Calculated properties

Ba3Cu2Al7 in R-3m by r2SCAN => states at the Fermi level 0.43 per eV per atom